Calculated properties

* amorphous mixed oxide of indium, gallium and zinc in the atomic proportions 2:1:1, O atom (of a hydroxyl; neighbours In at 2.16 Å (which has 5 O), In at 2.22 Å (6 O); H at 0.980 Å; 0.98 Å from the defect) at interstitial H (charge +1; as a hydroxyl; nearest metals Zn at 2.5 Å, In at 2.6 Å, In at 2.7 Å, In at 2.9 Å and In at 3.2 Å): DFT-r2SCAN (remark: not checked against measurements; a learned potential made the glass; without the cell's charged background, about 0.2 eV higher per unit of positive charge; with the core hole its sign may differ) O 1s binding energy shift without final-state effects, relative to the O average in the defect-free film 1.10 eV, initial-state O 1s core-level binding energy shift relative to the same atom in the defect-free structure 1.31 eV